Computed values

Compound  Space group  System  Functional  Remark  Result
the gas-phase dissociative ionization e⁻ + Ta(NtBu)(NEt2) → Ta(NEt2) + NtBu⁺ (rearranged) + 2 e⁻  -  -  r2SCAN-D4//ωB97X-D3(BJ)  not checked against measurements  thermochemical reaction threshold ΔE(0 K) 11.71 eV
CoH(PF₃)₂* → Co(PF₃)₂* + H* on Co(0001)  -  -  RPBE//rev-vdW-DF2  this method puts whole depositions too far uphill; a bond is so stretched that an adsorbate may be little more than its pieces; a ligand is bound by another atom than usual  reaction energy at infinite separation of the adsorbed species 0.05 eV
InGaZnO₄ in the amorphous state  -  O atom (neighbours Zn at 1.87 Å (which has 4 O), In at 2.08 Å (5 O), In at 2.16 Å (6 O), Zn at 2.32 Å (4 O); 2.36 Å from the defect) at an O vacancy holding two H (charge +1; as two H on metals; the missing O was bonded to 2 In, 1 Ga and 1 Zn; nearest metals Ga at 2.1 Å, In at 2.2 Å, Zn at 2.3 Å, In at 2.5 Å and Zn at 3.2 Å)  DFT (r2SCAN)  a learned potential made the glass; the structure isn't a minimum in HSE06; this form is never the stable one in HSE06  Ns↑ − Ns↓ in the atom's PAW sphere 0.006 electrons; on-site p spin magnetisation within the PAW radius 0.159 electrons
hydroxylated bixbyite In2O3(111), with 3.4 bridging OH per nm², after replacing 1.1 OH per nm² by F  -  reaction OH(surface) + HF(g) → F(surface) + H2O(g), 1.78 nm² cell  rev-vdW-DF2//r2SCAN+rVV10  not checked against measurements  mean reaction energy between zero coverage and this coverage -0.37 eV; average reaction energy from 0.6 per nm² to this coverage -0.36 eV
α-cristobalite SiO₂(101) with a single-silanol density of 4.9 nm⁻²  -  reaction O-AlMe2* + NH2 → O-AlMe(CH2)* + NH3 (hydrogen abstraction by a radical; following O-H* + AlMe3 → O-AlMe2* + CH4; the grafted Al is bonded to one O and one OH of the surface), periodic cell with a 1.63 nm² cross section  r2SCAN+rVV10  -  zero-point energy correction to the activation barrier from the adsorbed state -0.08 eV; ZPE(TS) − ZPE(separated reactants) 0.02 eV; zero-point energy correction to the reaction energy (separated reactants to separated products) 0.06 eV
Al(CH₃)₃-based thermal ALD of ruthenium from [Ru(acac)2(CO)₂] on Ru(0001)  -  doses: 10 Pa for 2 s then 100 Pa for 10 s, with 5 s purges, acac: acetylacetonate  a mean-field microkinetic model on r2SCAN+rVV10//rev-vdW-DF2 (worse than guessing on published processes)  this model missed its lab check; the model has no sink for the precursor's carbon, so any that stays limits growth; no growth of Ru, with solid C favoured; that may be false, as this functional puts deposition too far uphill  net Ru growth per cycle at 100 °C 0.00 atoms/nm²; net Ru growth per cycle at 200 °C 0.00 atoms/nm²
amorphous InGaO_x (In/Ga = 3/1)  -  In atom (bonded to 4 O and 1 H; to 5 O without the defect; 1.86 Å from the defect) at interstitial H (charge -1; as H on metal; nearest metals In at 1.8 Å, In at 1.9 Å, Ga at 3.1 Å, In at 3.2 Å and In at 3.4 Å)  HSE06 on r2SCAN geometries  such values missed their lab check, which had only other elements; a learned potential made the glass; usually not the lowest form at this charge; includes a lasting rearrangement of the glass  ¹¹⁵In quadrupole coupling C_Q (eQV_zz/h) -160 MHz
unsupported 8-cation-layer ZrO₂ (001) slab cleaved from the monoclinic P21/c phase  -  27 Å² surface cell, 2 H₂O added to each of the top and bottom faces  r2SCAN+rVV10  not checked against measurements; sensitive to the arrangement of H  unsigned vacuum potential jump ΔV_vac between opposite faces 0.01 eV; ionisation potential shift relative to the clean slab (measured from the bulk valence band maximum, averaged over the two faces) -1.20 eV
diamond cubic Si  Fd-3m  Sn on Si's site next to interstitial H, charge -1, C3v symmetry, local vibrational mode: the 2nd highest of 2, a bend or wag of H across its bond to Si, 2-fold degenerate  DFT (r2SCAN)  -  fraction of the mode's kinetic energy localized on the defect's H atom 0.97
monoclinic Ga₂O₃  -  Li dopant on a Ga site (Li_Ga), charge state q = -2, on a Ga lattice site with tetrahedral coordination  DFT (r2SCAN)  -  off-centre shift of lithium relative to the lattice site 0.02 Å
aqueous [Au(NH3)4]³⁺  -  square planar, singlet  B3LYP-D4/C-PCM with no outer waters  -  length of the N–H bond to the most positive H atom 1.029 Å; zero-point energy (ZPE) 418.5 kJ/mol; harmonic frequency of the symmetric gold–ligand stretching mode 542 cm^-1; number of atoms coordinated to Au 4
single gas-phase pair of neutral Br and Re atoms  -  CM-frame energies, classical scattering off the repulsive wall of the lowest electronic state found  scalar-relativistic LDA  not checked against measurements  elastic momentum-transfer cross section Qm at 100 eV 4.80 Å²; elastic momentum-transfer cross section Qm at 300 eV 3.14 Å²; elastic momentum-transfer cross section Qm at 1000 eV 1.77 Å²; elastic momentum-transfer cross section Qm at 3000 eV 0.987 Å²
monoclinic HfO₂  P2₁/c  In dopant on a Hf site adjacent to a vacancy on the O sublattice (In_Hf–V_O), 3-fold Hf-coordinated O site, mean distance 2.08 Å, total magnetic moment 1 μB for q = +2 and 0 μB for q = +1  hybrid DFT (HSE06)  such values missed their lab check  ħΩ (charge +2, +2/+1 configuration coordinate) 27 meV; structural relaxation energy of the q = +1 state from the atomic positions of the q = +2 state 1.36 eV; Huang-Rhys parameter for charge state +1, from the relaxed geometry of charge state +2 39; ħΩ (charge +1, +2/+1 configuration coordinate) 30 meV; spectral width of the emission at T = 0 K (e⁻ capture, initial q = +2) 0.57 eV
amorphous mixed oxide of indium, gallium and zinc in the atomic proportions 5:1:6  -  Zn atom (bonded to 4 O; to 5 O without the defect; 2.12 Å from the defect) at interstitial H (charge -1; as a hydroxyl; nearest metals Zn at 2.1 Å, In at 2.4 Å, Zn at 2.5 Å, Zn at 2.6 Å and Zn at 2.9 Å)  LAK on r2SCAN geometries  such values missed their lab check; a learned potential made the glass; the structure isn't a minimum in HSE06; it may ionize in a larger cell; metals trap two of the electrons, and in HSE06 such forms are almost never as stable as charge +1; includes a lasting rearrangement of the glass  ⁶⁷Zn NMR quadrupolar coupling parameter C_Q -26.5 MHz
γ-InSe  R3m  interstitial Al, with the pure elements as reservoirs  r2SCAN+rVV10 with HSE06 band edges  a lower state may be missing; the guest may have taken a host atom's site; not checked against measurements  formation energy for EF in the middle of the band gap 0.59 eV; ground-state defect charge for EF − EV = Eg/2 1 e
cubic RuAl  Pm3̄m  isolated [110] wire in vacuum, 0.98 nm in diameter,, 24 atoms/cell, cell formula Al₁₂Ru₁₂  RPBE on rescaled r2SCAN geometries  -  largest atomic moment, m_max 0.79 μB; algebraically smallest magnetic moment on any atom (largest moment defined as positive) -0.01 μB; sum of local magnetic moments per 24-atom cell 4.72 μB
gaseous AlH2(CH2CHCH2)  -  -  PBE0-D3(BJ)  -  shortest bond length from the central Al to a ligand C atom 2.088 Å; maximum Al-C bond length (center to ligand) 2.297 Å; Al-H bond length (central atom to ligand) 1.579 Å; IAO charge on the central Al 0.74 e; Bader charge on the central Al 2.23 e
amorphous InZnO_x (In/Zn = 1/2)  -  Zn atom (neighbours O at 2.04, 2.07, 2.23, 2.29 and 2.39 Å; H at 1.71 Å; nearest metal Zn at 2.74 Å; 1.71 Å from the defect) at an O vacancy holding two H (charge 0; as two H on metals; the missing O was bonded to 2 In and 2 Zn; nearest metals Zn at 1.9 Å, In at 2.1 Å, In at 2.2 Å, Zn at 3.0 Å and Zn at 3.3 Å)  r2SCAN ΔSCF  not checked against measurements; a learned potential made the glass  Zn 2p binding energy relative to the average for zinc in the defect-free film -0.22 eV
adsorbed Mo(CO)₆ on Si-terminated Mo₃Si(110)  -  -  r2SCAN+rVV10//rev-vdW-DF2  the same calculation in rev-vdW-DF2 missed its lab check  adsorption energy E_ads (negative = bound) -0.51 eV; energy of formation from Mo(s), CH₄(g), H₂O(g) and H₂(g) 12.65 eV
Si substituting for Al at the Σ9 (221)[1-10] symmetric tilt grain boundary in CsCl-type NiAl  -  one solute atom per 0.74 nm²  DFT (r2SCAN)  not checked against measurements  ΔE_seg for the lowest-energy segregation site, bulk NiAl substitutional reference (negative = attractive) -0.42 eV
CH₃ on Al/Sc-terminated Al₃Sc(111) with 13.8 preadsorbed Al atoms/nm²  -  simulation cell of 1.16 nm² in the surface plane  rev-vdW-DF2  this method missed its lab check on clean surfaces  adsorption energy E_ads (negative = bound) -2.05 eV; change in adsorbate binding energy from the clean surface (positive = weakened, negative = strengthened) 0.12 eV
ML GaSe/ML Ga₂Se₃ vdW heterostructure (Ga₂Se₃ in the polar α-In₂Se₃ phase)  -  1×1 on 1×1 unit cells, mismatch taken up by the polar layer, its dipole directed away from GaSe, which is on the side with sixfold coordination  HSE06 on r2SCAN+rVV10 geometries  not checked against measurements  VBO (GaSe − polar layer) 0.352 eV; top of the GaSe valence band referred to the vacuum level under the polar layer -4.883 eV; conduction band offset of GaSe relative to the polar layer 1.320 eV; conduction band edge Ec of GaSe with respect to the vacuum level beneath the polar layer -2.006 eV
one Ir adatom on Ir(111) with substitutional Zr at x = 0.25 in the first atomic layer  -  -  r2SCAN+rVV10  not checked against measurements; functionals disagree on its spin; the added element's arrangement is assumed  lowest-barrier direction's hop activation energy 0.822 eV; adatom–surface atom exchange barrier, Eex 1.241 eV
hydrogenated amorphous silicon, with 10% H (modelled as H12Si108)  -  one CH4 molecule, at one cell's bottleneck, in a ring of 11 Si atoms, centred 2.05 Å from the nearest atom of the undisturbed glass, closest contact H to Si 1.78 Å, at the transition state  r2SCAN+rVV10  a learned potential made the glass; bonds of the glass change; a lower path may be missing  highest harmonic vibrational wavenumber of the guest in the rigid glass 3150 cm^-1; 2nd highest harmonic frequency of the guest (host atoms fixed) 3130 cm^-1; harmonic wavenumber ν̃ of the 3rd highest guest mode in a rigid glass matrix 2980 cm^-1; harmonic vibrational frequency of the guest's 4th highest mode with the glass atoms frozen 2580 cm^-1; harmonic vibrational frequency of the guest's 5th highest mode with the glass atoms frozen 1510 cm^-1; harmonic vibrational frequency of the guest's 6th highest mode with the glass atoms frozen 1420 cm^-1
OH-terminated amorphous Al₂O₃ (7.2 OH nm⁻²)  -  reaction Mo(PhEt)2 → Mo(PhEt)* + PhEt (Mo(PhEt)2 = bis(ethylbenzene)molybdenum), lateral cell area 2.22 nm², under 10 Pa of gas  transition-state theory on optB88-vdW//r2SCAN+rVV10  r2SCAN+rVV10 missed its lab check on sticking probabilities; a lower path may exist; one patch of a glass that a learned potential made; other bonds change too; the saddle may be that of another motion; the slab has a lower form; with estimated vibrations  log k (base 10, k in s⁻¹) for the surface reaction from the adsorbed state at 250 °C -8.3
rock-salt MgO  -  Cr dopant on a Mg site (Cr_Mg)  DD-RSH-CAM  -  r_min(Cr–O), charge state q = +2 1.91 Å; Cr off-site displacement, q = +2 0.01 Å; r_min(Cr–O), charge state q = +1 2.02 Å; Cr off-site displacement, q = +1 0.00 Å; r_min(Cr–O), charge state q = 0 2.10 Å; Cr off-site displacement, q = 0 0.00 Å
gaseous SiHFBr2  -  name: dibromofluorosilane  ωB97M-V//ωB97X-D3(BJ)  -  vertical ionization energy 11.07 eV; adiabatic ionization energy (AIE) 10.57 eV
addition reaction WO₂Cl₂ + SiH₂Cl₂ → WO(SiH₂ClO)Cl₃ in the gas phase  -  -  ωB97X-D3(BJ)  -  separation in the product of the silicon and chlorine atoms whose bond was cleaved 3.66 Å; Mayer's bond order for the ruptured silicon-chlorine bond in the reaction product 0.00; interatomic distance R(W-Cl) of the newly created bond in the product 2.30 Å; Mayer bond order (MBO) of the newly formed W–Cl bond in the product 1.07; interatomic distance R(Si-O) of the newly created bond in the product 1.65 Å; Mayer bond order (MBO) of the newly formed Si–O bond in the product 1.07
borophosphosilicate glass with three B and two P to 14 Si (modelled as Si28B6P4O75)  -  reaction B-O + NH3 → B-NH2 + H-O of one molecule with one B-O bond, at one 1.37 Å bond picked for a low transition state, with the attacked B bonded to 3 O, and the leaving O to 1 B and 1 Si at an angle of 144° to the bond  PBE0-D3(BJ) on r2SCAN+rVV10 geometries  the glass is a bond-switching model  calculated Γ-point band gap of the cell before the molecule is introduced 7.73 eV; calculated Γ-point band gap of the supercell in the pre-reaction complex 7.68 eV; calculated zone-center band gap of the reacted supercell 7.63 eV
the aqueous cleavage of the Si-O bond of Si(OH)3-OH by HF  -  no further explicit waters, etchant at 1 mol/L, associative path  LC-ωPBE-D3(BJ)/SMD//B3LYP-D4  this method missed its lab check  Gibbs free energy of the reactant complex relative to the separated reactants at 25 °C 6.5 kJ/mol; Gibbs free energy of the first transition state (Si-F bond formation and H transfer) relative to the separated reactants at 25 °C 96.1 kJ/mol; ΔG of the adduct intermediate with respect to the separate reactants at 25 °C 7.2 kJ/mol; product-complex free energy at 25 °C, referenced to the free reactants -28.8 kJ/mol
zinc-blende GaP  F4̄3m  native P interstitial (Pᵢ), charge -1, atom: P with 1 P at 2.12 Å and 2 Ga at 2.25 to 2.29 Å, part of the defect  PBEsol ΔSCF on r2SCAN geometries  such values missed their lab check, which had only other elements  P 2p XPS chemical shift relative to the defect-free host -1.22 eV
β-Si₃N₄  -  Si-on-N antisite adjacent to a H interstitial defect (Si_N–Hᵢ), charge 0, C1 but nearly Cs symmetry, atom: the defect's H, with 1 Si as neighbours  DFT (r2SCAN)  -  Einstein wavenumber ν̃_E in the stiffest direction with the remaining atoms held fixed 2223 cm^-1; Einstein wavenumber along the intermediate principal axis (all other atoms fixed) 814 cm^-1; Einstein wavenumber along the softest principal axis (all other atoms fixed) 634 cm^-1